DFT results

- InZrSc2N (P4/mmm, #123): r²SCAN plasma frequency 3.59 eV, rms Fermi velocity 4.24 ×10⁵ m/s, resistivity times mean free path 16.4 ×10⁻¹⁶ Ω m², lowest plasma frequency 3.42 eV, highest plasma frequency 3.90 eV, resistivity times mean free path along best axis 14.9 ×10⁻¹⁶ Ω m²
- Al2Pd8Ge (C2/m, #12): r²SCAN mean Bader basin volume (Pd) 17.4 Å³, mean Bader basin volume (Al) 5.7 Å³, mean Bader basin volume (Ge) 12.8 Å³